DFT results

## La4PdO7 (010) surface (C2/m), La4PdO7-terminated, with La4PdO7 beneath, from the bulk band edges
r²SCAN results
electron affinity χ: 3.3 eV

## Ba3Y2WO9 (10-11) surface (P-3m1), Y-terminated, with 2 O beneath, from the bulk band edges
HSE06 results
electron affinity χ: 0.6 eV

## GaCr(BO3)2 (01-12) surface (R-3), terminated by a half-occupied layer of B2O2, with 2 O beneath, from the bulk band edges
r²SCAN+U results
electron affinity χ: 4.6 eV

## SrAl2O4 (strontium aluminate) (C2), (001) face, O-terminated, with Al beneath, from the bulk band edges
HSE06 results
electron affinity χ: 2.5 eV

## barium tungstate-II (100) surface, O-terminated, with O, O, O and Ba2W2 beneath, from the bulk band edges
r²SCAN results
electron affinity χ: 3.1 eV

## TlBe2(BO3)F2 (10-14) surface (R32), O-terminated, with Be beneath, from the bulk band edges
HSE06 results
electron affinity χ: 2.5 eV

## LaInF6 (210) surface (Fm-3m), F-terminated, with F and LaInF2 beneath, from the bulk band edges
r²SCAN results
electron affinity χ: 2.6 eV

## chalcopyrite copper aluminum ditelluride (101) surface, Cu-terminated, with Te beneath, from the bulk band edges
HSE06 results
electron affinity χ: 3.1 eV

## IrAs3 (iridium triarsenide) (Im-3), (110) face, As-terminated, with 2 As beneath, from the bulk band edges
HSE06 results
electron affinity χ: 3.9 eV

## Rb2AgAsS4 (010) surface (P-1), Rb-terminated, with S beneath, from the bulk band edges
r²SCAN+rVV10 results
electron affinity χ: 2.3 eV

## paralstonite Ba0.5Ca0.5CO3 (10-10) surface, O-terminated, with O and Ca beneath, from the bulk band edges
r²SCAN results
electron affinity χ: 1.8 eV

## Y2ScCrS6 (111) surface (P2_1/c), S-terminated, with 3 S beneath, from the bulk band edges
HSE06 results
electron affinity χ: 4.5 eV

## AlOCl (Pca21), (010) surface, ending in Cl over Al, from the bulk band edges
r²SCAN+rVV10 results
electron affinity χ: 3.6 eV

## WMo2Se2S4 (0001) surface (P3m1), S-terminated, with Mo, S and S beneath, from the bulk band edges
r²SCAN+rVV10 results
electron affinity χ: 4.6 eV

## laihunite (Fe3Si2O8), (100) face, O-terminated, with FeSiO2 beneath, from the bulk band edges
r²SCAN+U results
electron affinity χ: 5.5 eV

## Ba2Bi2O2S3 (001) surface (C2/m), terminated by a half-occupied layer of S, with Bi beneath, from the bulk band edges
r²SCAN+rVV10 results
electron affinity χ: 3.4 eV